DFT results

According to r2SCAN, a neutral Mo-site vacancy in Mo2GaC MAX phase (space group P63/mmc) (simulation box of 32 atoms) has a D(E) averaged from about 0.4 eV below to about 0.4 eV above EF of 0.507 states/eV per atom.